r2SCAN, averaged at 300 K predicts that cubic AlN [F-43m] has a ⟨mh*⟩ of 1.38 mₑ.